Simulation summary

formula & space group & method & remark & net magnetization [μ_B/atom] \\
\hline
W$_{12}$ZnC$_{11}$ & P$\bar{6}$m2 & DFT (r2SCAN) & - & 0.00 \\
CuIn$_{5}$Se$_{8}$ & P$\bar{4}$2m & r2SCAN+rVV10 & - & 0.00 \\
CrOCl (chromium(III) oxide chloride) & Pmmn & r2SCAN+U+rVV10 & the magnetic order is undecided & 1.00 \\
AgMgF$_{4}$ & P2/m & DFT (r2SCAN) & the magnetic order is undecided & 0.17 \\
SmPdTl & P-62m & DFT (r2SCAN) & 4f moments left out & 0.00 \\
KNa4Cl5 & R-3m & DFT (r2SCAN) & - & 0.00 \\
NaReN$_{2}$ & P$\bar{6}$m2 & DFT (r2SCAN) & - & 0.00 \\
Ni$_{3}$Ga$_{7}$ & Im$\bar{3}$m & r2SCAN+rVV10 & - & 0.00 \\
Hg$_{2}$InTaO$_{6}$ & R$\bar{3}$ & DFT (r2SCAN) & - & 0.00 \\
YSnI & R$\bar{3}$m & r2SCAN+rVV10 & - & 0.00 \\
hexagonal KSF & - & DFT (r2SCAN) & - & 0.00 \\
Rb$_{3}$Au$_{3}$Sb$_{2}$ & R$\bar{3}$m & r2SCAN+rVV10 & - & 0.00 \\
Cs$_{2}$GaF$_{5}$ & P4/mmm & DFT (r2SCAN) & - & 0.00 \\
TbBe$_{2}$Si$_{2}$ & I4/mmm & DFT (r2SCAN) & 4f moments left out & 0.00 \\
ε-dithulium trisulfide & - & DFT (r2SCAN) & 4f moments left out & 0.00 \\
SrSn3S4 & R3 & DFT (r2SCAN) & - & 0.00 \\
pyrochlore bismuth platinate & - & DFT (r2SCAN) & - & 0.00 \\
Au$_{3}$NbTe$_{4}$ & P$\bar{4}$3m & r2SCAN+rVV10 & - & 0.00 \\
RhPb$_{2}$ & I4/mcm & DFT (r2SCAN) & - & 0.00 \\
Li$_{2}$SnPoO$_{6}$ & Pnn2 & r2SCAN+rVV10 & - & 0.00 \\
Ba2AsI & R-3m & r2SCAN+rVV10 & - & 0.00 \\
Be$_{3}$Te$_{2}$I$_{2}$ & P$\bar{4}$m2 & r2SCAN+rVV10 & - & 0.00 \\
stolzite (lead tungsten oxide) & - & DFT (r2SCAN) & - & 0.00 \\
Y$_{3}$CNF$_{2}$ & P2/m & DFT (r2SCAN) & - & 0.00 \\